[r2SCAN meta-GGA] amorphous indium gallium zinc oxide with an atomic ratio of In:Ga:Zn = 4:2:3, O atom (bonded to 2 Ga and 1 Zn; 3.84 Å from the defect) at an O vacancy holding two H (charge +2; as one H on metal and a hydroxyl; the missing O was bonded to 2 In and 2 Ga; nearest metals Ga at 1.8 Å, Ga at 2.2 Å, In at 2.4 Å, In at 2.5 Å and Zn at 3.5 Å) (remark: such values missed their lab check; a learned potential made the glass): NQCC C_Q for ¹⁷O = 4.27 MHz, EFG asymmetry parameter η = 0.71
[r²SCAN+rVV10] Ru(EtCp)2 adsorbed on bare InP(110), non-dissociative adsorption, θ = 0.68 nm⁻²: shortest C(adsorbate)-In(surface) bond length = 2.68 Å, maximum change in C–C bond length upon adsorption = 0.016 Å, largest adsorption-induced change in Ru-C bond length = 0.011 Å
[rev-vdW-DF2//r²SCAN+rVV10] otherwise H-passivated Si(001)-2×1 surface, reaction GeCl4(g) → GeCl3* + Cl* (dissociative adsorption) at the two atoms of one dimer (bare Ge and bare Ge), in-plane supercell area 2.36 nm² (remark: r2SCAN+rVV10 missed its lab check on barriers): activation energy with respect to the adsorbed reactant = 0.16 eV, TS energy vs. separated reactants = -0.26 eV, reverse activation barrier Ea(rev) = 2.10 eV, overall kinetic barrier (largest cumulative energy climb between any state and a later one) = 0.16 eV
[RPBE] LaSi2 in I41/amd, La on Si's site paired with one Si vacancy (remark: the same calculation in r2SCAN missed its lab check on diffusion in compounds): migration barrier perpendicular to the c axis = 2.54 eV, sum of defect formation energy and basal-plane migration barrier, stoichiometric crystal at 300 °C = 6.65 eV, basal-plane migration barrier relative to the lowest metastable state on the path = 1.72 eV, Em along c = 2.54 eV, Ea of diffusion along [001], formation energy included, stoichiometric material at 300 °C = 6.65 eV, migration barrier along the c axis relative to the lowest metastable state on the path = 1.72 eV
[harmonic transition-state theory on r²SCAN+rVV10//rev-vdW-DF2] the reaction MoO2* → MoO* + O* on Mo(321) (remark: the same calculation in rev-vdW-DF2 missed its lab check on barriers): log10 of the forward rate coefficient in s⁻¹ at 200 °C = 3.2, log10 of the forward rate coefficient in s⁻¹ at 300 °C = 4.9, log10 of the forward rate coefficient in s⁻¹ at 400 °C = 6.2, log10 kb (s⁻¹ per site, unit coverages) at 300 °C = 5.2
[unimolecular rate theory on ωB97M(2)//PBE0-D3(BJ)] gaseous Cu(hfac)(cod), 10 Pa in 100 Pa of N2, cod: 1,5-cyclooctadiene, hfac: hexafluoroacetylacetonate (remark: the same calculation in ωB97M-V missed its lab check on main-group rates; faster routes may be missing): common logarithm of the upper bound to the total one-step unimolecular thermal decomposition rate in s⁻¹ at 100 °C = -8.9, common logarithm of the upper bound to the total one-step unimolecular thermal decomposition rate in s⁻¹ at 200 °C = -2.8, common logarithm of the upper bound to the total one-step unimolecular thermal decomposition rate in s⁻¹ at 300 °C = 1.1, common logarithm of the upper bound to the total one-step unimolecular thermal decomposition rate in s⁻¹ at 400 °C = 3.8, minimum possible temperature for the overall single-step unimolecular decomposition rate to reach 0.01 s⁻¹ = 220 °C
[r²SCAN+rVV10] NH2/NH-terminated a-Si3N4 (4.3 NH2 nm⁻², 4.3 NH nm⁻²), C atom (in C2H4; bonded to 2 H and C, and to Si of the surface) of reacted C2H4 (inserted into a surface Si-N bond), adsorbed at a surface density of 0.86 × 10¹⁴ per cm² (remark: one small patch, and a learned potential made the glass; the surface is metastable, as it has a lower form; other products may be lower): shortest C–H bond = 1.09 Å, maximum bond distance r_max(C–H) = 1.10 Å, r(C-C) = 1.52 Å, bond length between adsorbate C and surface Si = 1.85 Å, vertical distance above the highest heavy atom of the adsorbate-free surface = -0.2 Å
[ωB97X-D3(BJ)] gaseous SbEt2⁺, singlet, cation of: diethylantimony: shortest center-to-ligand Sb-C distance = 2.096 Å, center-to-ligand d_max(Sb–C) = 2.120 Å, angle between two Sb–C bonds = 99 deg
[r²SCAN-D4/SMD//B3LYP-D4 with no outer waters] aqueous conversion of [SiF(OH)4]⁻ (trigonal bipyramidal, singlet) to [SiOF(OH)2]⁻ (tetrahedral, singlet), stoichiometry completed with H₂O(l) (remark: not checked against measurements): ΔG° at 25 °C = 6.4 kJ/mol
[PBE0-D3(BJ) on r²SCAN+rVV10 geometries] amorphous hydrogenated silicon carbonitride (a-SiCN:H) containing 39 at.% hydrogen (Si36N22C28H54 model), reaction Si-C + HF → Si-F + H-C of one molecule with one Si-C bond, at a representative 1.91 Å Si–C bond, with the attacked Si coordinated by 1 N and 3 C, and the leaving C by 4 Si at 99°, 102° and 108° to that bond (remark: not checked against measurements; the glass is a bond-switching model): energy of the molecular precursor state relative to the gas-phase molecule plus the empty glass = -0.30 eV
[r²SCAN+rVV10] anatase TiO2 supercell of 8 formula units with 2 Ti replaced by Al and 1 O vacancy, lowest arrangement found, (101) film at -2% biaxial strain, space group P-1 (remark: not checked against measurements; the anatase cell is partly reconstructed; functionals give different space groups; for one orientation of the dopants): ⟨Al–X⟩ bond length = 1.821 Å, shortest Al bond length = 1.779 Å, Al-site ECoN = 4.7, largest Al displacement magnitude u_max from ideal positions = 0.27 Å, ⟨Ti–X⟩ bond length = 1.930 Å, shortest Ti bond length = 1.782 Å
[r2SCAN meta-GGA] InGaZnO4 (amorphous, low density, 5.24 g/cm³), O atom (bonded to 1 In, 1 Ga and 2 Zn; 2.50 Å from the defect) at an O vacancy (charge +2; the missing O was bonded to 2 Ga and 1 Zn; nearest metals Ga at 1.8 Å, Ga at 2.0 Å, Zn at 2.3 Å, Zn at 3.0 Å and Zn at 3.7 Å) (remark: not checked against measurements; a learned potential made the glass; includes a lasting rearrangement of the glass; without the cell's charged background, about 0.2 eV higher per unit of positive charge; with the core hole its sign may differ): initial-state O 1s core-level binding energy shift relative to the O average in the defect-free film = 0.55 eV, initial-state ΔBE(O 1s) vs. the same atom without the defect = 0.43 eV
[r²SCAN+rVV10] short-circuited capacitor of tetragonal P4mm PbTiO3(001) with Ir-terminated IrAl(001) electrodes, 17 cation-containing layers counted from one interface to the other in the polarization direction, PbO facing the electrodes, IrAl of CsCl type strained into registry with the film, atomically abrupt, monodomain (remark: not checked against measurements; the electrode is strained by up to 8.3%): out-of-plane polar shift between the cation and anion sublattices at cation layer 13 = 0.48 Å, out-of-plane polar shift between the cation and anion sublattices at cation layer 14 = 0.34 Å, out-of-plane polar shift between the cation and anion sublattices at cation layer 15 = 0.48 Å, out-of-plane polar shift between the cation and anion sublattices at cation layer 16 = 0.35 Å, out-of-plane polar shift between the cation and anion sublattices at cation layer 17 = 0.51 Å
[r²SCAN+rVV10] 180° domain boundary on (21-30) in wurtzite ZnO, IDB* model, kink interval 2½ cells, step mechanism: kink motion, biaxial strain (in the plane perpendicular to the polarization axis): -3% (remark: this method missed its lab check): interfacial expansion normal to the DW = 10 pm
[CCSD(T)//ωB97X-D3(BJ)] gas-phase dissociation EtCOOH → C2H5 + HOCO, parent molecule: propionic acid (remark: not checked against measurements): ΔE_diss(0 K) = 4.02 eV
[LAK + Boltzmann transport with a constant mean free path] Sn2Cu2La in P4/nmm, cell and coordinates from the r²SCAN meta-GGA (remark: the same calculation in r2SCAN missed its lab check): apparent carrier concentration from the magnitude of the mean Hall coefficient at 295 K = 1.55 ×10²² cm⁻³, Hall mobility per nm of mean free path at 295 K = 2.32 cm²/(V s)
[transition-state theory on HSE06-D3(BJ)//r²SCAN+rVV10] amorphous MoO3 with 4.1 OH per nm² (a model of molybdenum's native oxide), tricarbonyl(trimethylenemethane)ruthenium adsorbed, 1.46 nm² cell, gas at 10 Pa (remark: not checked against measurements; one patch of a glass that a learned potential made): log10(equilibrium coverage) of the molecularly adsorbed species at 250 °C, as a fraction of sites and with reactions neglected = -7.3
[r2SCAN meta-GGA] Si dangling bond (backed by three O) with Al in place of the Si near the interface of SiO2 on Si(001), 3.1 Å from interface 1 on the amorphous SiO2 side (remark: one site in one model; not checked against measurements): passivation reaction energy (negative if exothermic) exchanging atoms with fcc Al and Si (Fermi level at mid-gap of Si) = -1.66 eV
[r²SCAN+rVV10//rev-vdW-DF2] atomic H adsorbed on Ir(111) precovered with 21.3 B per nm², 1.03 nm² cell (remark: the same calculation in rev-vdW-DF2 missed its lab check on clean surfaces; the surface itself rearranges; the search may have missed a lower arrangement of the layer): formation energy referenced to gas-phase H2 = -1.13 eV, shift in adsorption energy vs. the clean surface (positive if weaker) = -0.51 eV
[ωB97X-D3(BJ)] gaseous Se(SiMe3)Cl⁻, doublet, anion of: chloro(trimethylsilyl)selenium: Hirshfeld partial charge on selenium = -0.29 e, Hirshfeld charge on the trimethylsilyl ligand = -0.20 e, Hirshfeld partial charge on chlorine = -0.51 e, Hirshfeld spin on Se = 0.65, Hirshfeld spin population on the trimethylsilyl ligand = 0.06, Hirshfeld spin on Cl = 0.29
[scalar-relativistic r²SCAN] isolated neutral Be–O atom pair, head-on impact, CM-frame energies, lowest electronic state obtained (remark: not checked against measurements): distance of closest approach at 1000 eV = 0.1799 Å, distance of closest approach at 3000 eV = 0.0912 Å
[HSE06 on r²SCAN geometries] amorphous indium gallium zinc oxide with an atomic ratio of In:Ga:Zn = 5:1:6, In atom (neighbours O at 2.10, 2.13, 2.15, 2.17 and 2.20 Å; nearest metal In at 3.09 Å; 4.79 Å from the defect) at an O vacancy (charge +1; the missing O was bonded to 1 In and 3 Zn; nearest metals In at 1.6 Å, Zn at 2.0 Å, Zn at 2.2 Å, Zn at 2.6 Å and Zn at 3.0 Å) (remark: not checked against measurements; a learned potential made the glass; this method's Ga and In couplings were 30 to 70% too small in two measured radicals; the isotropic part lacks core polarization; this form is never the stable one in HSE06): isotropic ¹¹⁵In HFCC = 45.4 MHz, ¹¹⁵In hyperfine coupling tensor principal component (smallest in magnitude) = 42.8 MHz, principal ¹¹⁵In hyperfine coupling constant of intermediate magnitude = 43.4 MHz, largest-magnitude principal value of the ¹¹⁵In hyperfine tensor = 50.1 MHz
[HSE06 (relaxed in HSE06)] F_O in amorphous Ga-Zn oxide (Ga:Zn = 2:1), for EF at the conduction band minimum and ½F2 and ½O2 reservoirs, at the oxygen site formerly bound to gallium at 1.89, 1.93 and 1.96 Å (remark: a learned potential made the glass; not checked against measurements; one site in one model; includes a lasting rearrangement of the glass): E_f (q = -1) = -0.53 eV
[PBEsol (partly with r²SCAN force constants) + T-matrix and Boltzmann transport] sapphire (alumina), Ni dopant on an Al site (Ni(Al)), charge state +1, free-carrier scattering neglected, directionally averaged (remark: the same calculation in r2SCAN missed its lab check on dopants that give free carriers; the defect's scattering is probably a little low): defect concentration for a 10% reduction in lattice thermal conductivity at 300 K = 1.1e+20 cm^-3